CaGeTe2 in Pm, No. 6 by DFT-PBEsol → average Te-site bond length (6 nearest neighbors) 3.093 Å